Simulation summary

Calculations on a C atom (bonded to 1 C at 1.68 Å and 4 Si at 1.79 to 1.92 Å; 2.0 Å from the defect's centre; 1.5 Å into the 4H-SiC from the interface at the Si face (0001) of 4H-SiC) at a C dangling bond (backed by three Si, a C adatom over a second-layer C) with added H (charge +2; 0.5 Å into the amorphous SiO2 from the interface at the Si face (0001) of 4H-SiC) in a stack of SiO2/4H-SiC (polar faces, model 2) with r²SCAN ΔSCF on HSE06 geometries (remark: atoms' shifts narrowly missed their lab check; one small model of the interface; the defect has rebonded away from its first site) yield a C 1s binding energy shift with respect to the same atom without the defect of 3.42 eV.
Calculations on the reaction PH3(g) → PH2* + H* (dissociative adsorption) at two atoms of one trimer (bare As and bare As) on bare (111)B face of InAs reconstructed with 2×2 periodicity (1.92 nm² cell) with rev-vdW-DF2//r²SCAN+rVV10 (remark: not checked against measurements) yield a binding energy before reaction (negative if bound) of -0.29 eV.
Calculations on an F atom (in C4F5; bonded to C; F-C 1.31 Å; one of 4 alike) of reacted hexafluorobutadiene (split into C4F5 (on Si) and F (on Si)) on F-terminated Si(100)-(2×1) (one F per dimer atom) (coverage 0.85 per nm²) with r²SCAN ΔSCF on r²SCAN+rVV10 geometries (remark: its lab check passed, but had no case like this; other products may be lower) yield a F 1s core-level binding energy (CLBE, from the surface's pre-adsorption vacuum level, aligned to one measured peak) of 693.92 eV.
Calculations on the reaction HCHO* → HCO* + H* on Ni2Al3(10-11) with non-spin-polarized r²SCAN+rVV10//rev-vdW-DF2 in VASP (remark: the same calculation in rev-vdW-DF2 missed its lab check; these minima needn't be the lowest) yield a ΔE‡_fwd relative to the local minimum adjoining the TS on the reactant side of 0.748 eV and a reverse activation barrier from the local minimum immediately after the transition state of 0.075 eV.
Calculations on the second transition state in the aqueous cleavage of the Si-C bond of Si(OH)3-CF3 (a cluster model of a low-k film, as made or after a plasma) by water (3 further explicit waters, in pure water, associative path; at this point: Si-C breaks and 2 H transfers) with ωB97M-V/SMD//B3LYP-D4 yield a Si(central)–C(leaving) Wiberg index of 0.13, an IAO charge on the central Si atom of 1.91 e and a leaving C atom charge (IAO) of 0.36 e.
Calculations on Al on Ge's site next to N on Ge's site in diamond-cubic Ge (Fd-3m) (at the measured lattice, charge -2, Cs symmetry, local vibrational mode: the 2nd highest of 5) with r2SCAN (remark: the cell may be too small) yield a fractional contribution of the defect's nitrogen atom to the kinetic energy of the mode of 0.91, a greater of the fractional contributions to the mode kinetic energy from the 2 Ge neighbours 1.92 Å away from the N of the defect of 0.04, a kinetic energy fraction of the mode localized on the smaller contributor of the 2 Ge neighbors at 1.92 Å from the defect N of 0.04 and a vibration angle of the defect's N atom from a ⟨110⟩ direction of 0 degrees.
Calculations on Hf0.5Zr0.5O2 (Pca2₁) doped with Sn at 6.25% of the cation sublattice ((111) film at -2% biaxial strain, one quasi-random Hf15Zr15Sn2O64 cell, uniform polarization reversal with oxygen crossing the cation planes, through Pbcm) with r2SCAN (remark: not checked against measurements) yield an energy barrier to polarisation reversal, ΔE_b of 144.0 meV per formula unit, an end-point energy difference of the switching path (final minus initial) at fixed dopant arrangement of -2.7 meV per formula unit and a spontaneous polarization P_s (half the switched charge along c) of 68.0 μC/cm².
Calculations on the reaction H2* + I* → HI* + H* on Al-terminated θ-CuAl2(001) precovered with 6.8 I per nm² (1.46 nm² cell) with harmonic transition-state theory on r²SCAN+rVV10//rev-vdW-DF2 (remark: the same calculation in rev-vdW-DF2 missed its lab check on clean surfaces' barriers; the surface itself rearranges; the path may rise further; only an estimate, as no saddle converged) yield a common logarithm of the rate constant of the forward reaction in s⁻¹ per site, at 200 °C and unit coverages of 3.9, a common logarithm of the rate constant of the forward reaction in s⁻¹ per site, at 300 °C and unit coverages of 5.0, a common logarithm of the rate constant of the forward reaction in s⁻¹ per site, at 400 °C and unit coverages of 5.7 and a log10 of the site-normalized backward rate constant in s⁻¹ at unit coverages, 300 °C of 6.1.
With r²SCAN with a full core hole, we obtain for an O atom (neighbours Zn at 1.83 Å (which has 3 O), Ga at 1.84 Å (4 O), In at 2.15 Å (6 O); 3.07 Å from the defect) at an O vacancy (charge +2; the missing O was bonded to 1 Ga and 3 Zn; nearest metals Ga at 2.3 Å, Zn at 2.6 Å, Zn at 3.1 Å, Zn at 3.5 Å and Ga at 3.6 Å) in a-InGaZnO4 (low density, 5.53 g/cc) (1 eV broadening, energy scale calibrated to ZnO's measured peak) (remark: such values missed their lab check; a learned potential made the glass) an onset energy of the oxygen K-edge NEXAFS spectrum at the 0.25 Mb level of 531.60 eV, an O K-edge XAS centroid (528–548 eV) of 538.51 eV, an oxygen K-edge absorption peak energy (1st of 2 peaks) of 534.1 eV and an O K-edge NEXAFS peak energy (2nd peak out of 2) of 537.7 eV.
With harmonic transition-state theory on rev-vdW-DF2, we obtain for the reaction Ru(EtCp)* + H* → Ru* + EtCpH* on Ru(10-15) (EtCpH: 1-ethylcyclopentadiene) (remark: this method missed its lab check on barriers; an adsorbate's ring lies on the surface, and has nearly left its metal; the saddle is only one stage's, and another may be higher; DFT didn't follow the whole path) a common logarithm of the rate constant of the forward reaction in s⁻¹ per site, at 200 °C and unit coverages of -4.9, a common logarithm of the rate constant of the forward reaction in s⁻¹ per site, at 300 °C and unit coverages of -1.6 and a common logarithm of the rate constant of the forward reaction in s⁻¹ per site, at 400 °C and unit coverages of 0.7.
With r²SCAN+rVV10, we obtain for t-phase ZrO2 (P42/nmc) doped with 12.5% V (cation-site basis) and 6.25% N (anion-site basis) (stress-free, one quasi-random Zr28V4O60N4 cell) (remark: this method missed its lab check; the polar phase is strongly distorted; a more distorted form of the stress-free polar phase is lower; the tetragonal cell is distorted, and is tetragonal only on average) a total energy relative to the ferroelectric orthorhombic phase (Pca21) of -17.2 meV per formula unit.
Calculations on the ligand transfer F* + SiCl4 → Cl* + SiFCl3, which hands Cl to a top Al atom (originally bonded to 5 F) on surface site with coordination number 5 on α-AlF3(01-12) (1.92 nm² cell) with HSE06-D3(BJ)//r²SCAN+rVV10 (remark: not checked against measurements; the ligand ends on another atom) yield an energy of the separated products relative to the most strongly bound state found of 1.08 eV.
Calculations on H loss from adsorbed CoH(PF3)4 to give Co(PF3)4* and H* on the Co/Si termination of CoSi(100) after preadsorption of 5.1 CH3/nm² (1.56 nm² cell) with RPBE//rev-vdW-DF2 (remark: the barrier may be too high, as the path starts above the reactants' lowest state) yield an E_a,app (from the gas-phase reactant) of 2.06 eV.
Calculations on an O atom (bonded to 2 Hf at 1.92 to 1.97 Å with an angle of 109°; 3.2 Å from the defect's centre; 0.3 Å into the monoclinic HfO2 from the interface) at an O vacancy (charge -2; 3.5 Å into the monoclinic HfO2 from the interface) in a stack of HfO2 (monoclinic, (001) orientation) on SiO2 (amorphous) with PBEsol ΔSCF on HSE06 geometries (remark: atoms' shifts narrowly missed their lab check; one small model of the interface) yield an O 1s binding energy shift with respect to the same atom without the defect of -1.17 eV, an initial-state contribution to the O 1s core-level shift relative to the same atom without the defect of -0.76 eV and an O 1s chemical shift due to final-state effects, relative to the same atom in the defect-free system of -0.41 eV.
With binary-encounter-Bethe (BEB) theory on G0W0 levels//ωB97X-D3(BJ), we obtain for gaseous Ru(CO)3(NH3) (name: amminetricarbonylruthenium) (remark: not checked against measurements) a total ionization cross section at an incident electron energy of 50 eV of 18.3 Å², a total ionization cross section at an incident electron energy of 70 eV of 19.7 Å², a total ionization cross section at an incident electron energy of 100 eV of 19.6 Å², a total ionization cross section at an incident electron energy of 200 eV of 16.3 Å², a total ionization cross section at an incident electron energy of 500 eV of 9.91 Å² and a total ionization cross section at an incident electron energy of 1000 eV of 6.10 Å².
Calculations on rock salt ZnO with S on 8.33% of the anion sites (stress-free, Zn48O44S4 cell) with HSE06 on r²SCAN+rVV10 geometries (remark: this method missed its lab check) yield a computed energy gap (counting any defect levels) of 2.26 eV.